DFT results

GGA-PBEsol run on Sr2Ag2TiSe5 (space group C2/m) finished: ΔEf = -1.13 eV atom⁻¹